Calculated properties

Task: estimate the PET-OMat-S+D3(BJ) (machine-learned potential) result for As$_{3}$SbSTe$_{5}$ (space group R3m, No. 160).
Answer: average volume per atom 27 Å³ per atom

Task: estimate the HISS result for GaPd$_{6}$Zr (space group Cmmm, No. 65) (Cmmm configuration).
Answer: theoretical bandgap 0.0 eV

Q: What does SevenNet-0 (machine-learned potential) give for tetragonal ZnK2GeSe4 (space group P4/nbm, tetragonal) (remark: without LO-TO splitting)?
A: The highest phonon wavenumber at q = 0 (without LO–TO splitting) is 254 cm-1.

Q: What does PBEsol give for Ga$_{2}$Pt$_{2}$ScIn (space group P$\bar{3}$m1, No. 164)?
A: The mean density of states in a window of roughly ±0.2 eV centred on E$_{F}$ is 0.449 states/eV per atom.

Task: estimate the HSE06 result for ordered Sc$_{0.25}$Al$_{0.5}$Ga$_{0.25}$N (space group Cmmm, No. 65).
Answer: m$_{e}$* 0.51 m₀

Q: What does Stillinger-Weber (force field) give for Hg$_{5}$CdS$_{5}$Se (space group P3m1, No. 156)?
A: The frequency of the lowest Γ-point optical mode (negative values denote imaginary frequencies) is 27.34 cm-1.

Q: What does rev-vdW-DF2 give for HfTiMo2Si8 (space group P2)?
A: The mean density of states in a window of roughly ±0.4 eV centred on E$_{F}$ is 0.352 states/eV per atom.

Task: estimate the PET-OMat-S (machine-learned potential) result for SnIn$_{3}$Au$_{2}$Cu$_{2}$ (space group Pmm2, No. 25) (remark: without LO-TO splitting).
Answer: highest phonon wavenumber at q = 0 (without LO–TO splitting) 165 cm-1

Q: What does mBJ give for HfSi2O6 (space group C222) (at 10 GPa) (remark: doubtful)?
A: The hole effective mass (harmonic mean over directions) is 2.034 m₀.

Task: estimate the SOGGA result for Pb2Bi2S5 (space group P3m1) (P3m1 order with 36% unlike pairs) (remark: doubtful: it includes the strain energy of another functional's geometry).
Answer: relative energy vs. the P$\bar{3}$m1 ordering with 29% heteroatomic pairs 22.07 meV/atom

Q: What does r2SCAN give for Ni$_{6}$Pt$_{6}$CoMn (space group Cm, No. 8)?
A: The net spin moment is 0.9 μ_B/atom.

Q: What does PBEsol give for ZnTi2Te4 (space group C2/m)?
A: The mean density of states in a window of roughly ±0.2 eV centred on E$_{F}$ is 0.781 states/eV per atom, the polycrystalline shear modulus in the Voigt-Reuss-Hill approximation is 26.64 GPa, the Young's modulus E in the Hill approximation is 69.11 GPa, the isotropic Poisson ratio (VRH) is 0.297, the polycrystalline longitudinal sound velocity is 3.699 km/s and the isotropic aggregate V$_{S}$ is 1.988 km/s.

Q: What does WC give for Cu$_{2}$CoSc$_{3}$ (space group P4/mmm, No. 123)?
A: The mean density of states in a window of roughly ±0.2 eV centred on E$_{F}$ is 0.715 states/eV per atom, the spin polarization near E$_{F}$ is 0.00 % and the maximum spin magnetic moment on a single atom is 0.485 μB.

Task: estimate the PET-OMAD-S (machine-learned potential) result for Sc2PdCu (space group P4/mmm) (remark: without LO-TO splitting).
Answer: highest phonon wavenumber at q = 0 (without LO–TO splitting) 259 cm-1

Task: estimate the optB88-vdW result for tin carbide (space group P6$_{3}$mc, No. 186) (+0.8% [11$\bar{2}$0] uniaxial strain).
Answer: hole effective mass (harmonic mean over directions) 0.256 m₀, E$_{strained}$ − E$_{unstrained}$ 0.718 meV/atom and applied uniaxial stress (σ > 0 for tension) 1.726 GPa

Q: What does r2SCAN+D3(BJ) give for cinnabar-type mercury selenide?
A: The theoretical bandgap is 1.0 eV.
In the lab, HgSe (F-43m) shows a band gap of 0.0 eV (zero-gap material).